First-principles data

Within r2SCAN meta-GGA, Sr₂ZnSi [P2₁/m] is found to have an interband ε2 (3 eV) of 9.3 and an interband ε2 (5 eV) of 5.6.
Within r²SCAN+rVV10, EuOBr [P4/nmm] is found to have an interband ε2 (0.5 eV) of 5.3, an interband ε2 (0.75 eV) of 3.7, an interband ε2 (1 eV) of 2.2, an interband ε2 (1.25 eV) of 1.3, an interband ε2 (1.5 eV) of 1.1 and an interband ε2 (2 eV) of 0.81.
Within r2SCAN meta-GGA, Pu2C3-type dilanthanum tricarbide is found to have an interband ε2 (3 eV) of 3.7 and an interband ε2 (5 eV) of 6.3.
Within r2SCAN meta-GGA, YMgAu2Ga2 [P-3m1] is found to have an interband ε2 (3 eV) of 12 and an interband ε2 (5 eV) of 7.4.
Within r2SCAN meta-GGA, Sr₂LaIr₉ [R3̄m] is found to have an interband ε2 (0.5 eV) of 104, an interband ε2 (0.75 eV) of 78, an interband ε2 (1 eV) of 52, an interband ε2 (1.25 eV) of 42, an interband ε2 (1.5 eV) of 40 and an interband ε2 (2 eV) of 29.
Within r2SCAN meta-GGA, Fe2RhPd [P4/mmm] is found to have an interband ε2 (0.5 eV) of 25, an interband ε2 (0.75 eV) of 15, an interband ε2 (1 eV) of 19, an interband ε2 (1.25 eV) of 18, an interband ε2 (1.5 eV) of 24 and an interband ε2 (2 eV) of 28.
Within r2SCAN meta-GGA, Cu₃Zn [I4/mmm] is found to have an interband ε2 (0.5 eV) of 11, an interband ε2 (0.75 eV) of 3.1, an interband ε2 (1 eV) of 1.5, an interband ε2 (1.25 eV) of 1.0, an interband ε2 (1.5 eV) of 0.77 and an interband ε2 (2 eV) of 1.4.
Hf₃Ga₂Al₂ [Immm] was studied in r2SCAN meta-GGA, where its interband ε2 (0.5 eV) equals 40, its interband ε2 (0.75 eV) equals 31, its interband ε2 (1 eV) equals 27, its interband ε2 (1.25 eV) equals 22, its interband ε2 (1.5 eV) equals 22 and its interband ε2 (2 eV) equals 18.
Within r2SCAN meta-GGA, Sc8C4N [R-3m] is found to have an interband ε2 (3 eV) of 8.4 and an interband ε2 (5 eV) of 7.4.
NdMgNi₄H₇ [F4̄3m] was studied in r2SCAN meta-GGA, where its interband ε2 (3 eV) equals 10 and its interband ε2 (5 eV) equals 4.9.
La6Os2PtBr3 [C2/m] was studied in r²SCAN+rVV10, where its interband ε2 (0.5 eV) equals 22, its interband ε2 (0.75 eV) equals 21, its interband ε2 (1 eV) equals 11, its interband ε2 (1.25 eV) equals 5.2, its interband ε2 (1.5 eV) equals 6.4 and its interband ε2 (2 eV) equals 9.3.
La₂GaSi₃ [Imm2] was studied in r2SCAN meta-GGA, where its interband ε2 (3 eV) equals 15 and its interband ε2 (5 eV) equals 8.7.
Nb3Cu4Si4 [Immm] was studied in r2SCAN meta-GGA, where its interband ε2 (3 eV) equals 21 and its interband ε2 (5 eV) equals 11.
Pd₅AuGa₆ [Cmmm] was studied in r2SCAN meta-GGA, where its interband ε2 (3 eV) equals 9.2 and its interband ε2 (5 eV) equals 8.0.
Within r2SCAN meta-GGA, Rh₃IrPt₄ [I4/mmm] is found to have an interband ε2 (0.5 eV) of 124, an interband ε2 (0.75 eV) of 70, an interband ε2 (1 eV) of 53, an interband ε2 (1.25 eV) of 43, an interband ε2 (1.5 eV) of 38 and an interband ε2 (2 eV) of 25.
Within r2SCAN meta-GGA, Y₂Zn₂Te [R3̄m] is found to have an interband ε2 (3 eV) of 9.5 and an interband ε2 (5 eV) of 6.3.
Within r2SCAN meta-GGA, BaIn3Sn [Imm2] is found to have an interband ε2 (0.5 eV) of 46, an interband ε2 (0.75 eV) of 30, an interband ε2 (1 eV) of 25, an interband ε2 (1.25 eV) of 25, an interband ε2 (1.5 eV) of 25 and an interband ε2 (2 eV) of 27.
Within r2SCAN meta-GGA, La2CoRhN [P4/mmm] is found to have an interband ε2 (3 eV) of 11 and an interband ε2 (5 eV) of 7.9.
Within r²SCAN+rVV10, Sn₅GeSb₄ [I4/mmm] is found to have an interband ε2 (0.5 eV) of 63, an interband ε2 (0.75 eV) of 44, an interband ε2 (1 eV) of 82, an interband ε2 (1.25 eV) of 69, an interband ε2 (1.5 eV) of 36 and an interband ε2 (2 eV) of 20.
Within r2SCAN meta-GGA, ZrCuZn [P6̄m2] is found to have an interband ε2 (3 eV) of 10 and an interband ε2 (5 eV) of 8.6.
LuCo₆Ge₆ [P6/mmm] was studied in r2SCAN meta-GGA, where its interband ε2 (3 eV) equals 15 and its interband ε2 (5 eV) equals 14.
Within r2SCAN meta-GGA, Mg₈PdGa₂ [C2/m] is found to have an interband ε2 (3 eV) of 9.3 and an interband ε2 (5 eV) of 2.4.
TaPd₆Au [P4/mmm] was studied in r2SCAN meta-GGA, where its interband ε2 (0.5 eV) equals 28, its interband ε2 (0.75 eV) equals 17, its interband ε2 (1 eV) equals 19, its interband ε2 (1.25 eV) equals 25, its interband ε2 (1.5 eV) equals 30 and its interband ε2 (2 eV) equals 45.
W₃Al₄ [I4/mmm] was studied in r2SCAN meta-GGA, where its interband ε2 (3 eV) equals 16 and its interband ε2 (5 eV) equals 19.